Computed values

When a surface O atom (bonded to Si, and to O of the adsorbate; 2.0 Å below the adsorbate-free surface's top heavy atom) beside adsorbed atomic O on non-crystalline SiO$_2$ carrying 4.1 fluorine atoms per nm² of surface (coverage 0.69 per nm²) is calculated with HSE06 ΔSCF on r²SCAN+rVV10 geometries (remark: its lab check passed, but had no case like this; one small patch, and a learned potential made the glass; the surface is metastable, as it has a lower form; a bond of the surface opens; less sure, as electrons probably drifted into a level that the hole pulls down), the core-level O 1s binding energy (from the vacuum level of the adsorbate-free surface, calibrated to one measured line) is 539.72 eV and the core-level O 1s binding-energy shift (relative to the substrate's own line) is 0.91 eV.